{"compound": "CoFe12NiPt2", "space_group": "No. 139", "method": "DFT-r2SCAN", "theoretical density [g/cm^3]": 9.955, "mean nearest-neighbour distance [Å]": 2.494, "lattice parameter a [Å]": 5.829, "length of lattice vector c [Å]": 11.57, "average distance d_avg from Co to the 8 nearest atoms [Å]": 2.470, "average distance d_avg from Ni to the 8 nearest atoms [Å]": 2.494}
{"compound": "AuBaMg2", "space_group": "No. 63", "system": "(001) surface plane, t_film = 16.8 Å", "method": "DFT (LDA)", "remark": "doubtful: it includes the strain energy of another functional's geometry", "surface energy per unit area [J/m^2]": 0.73}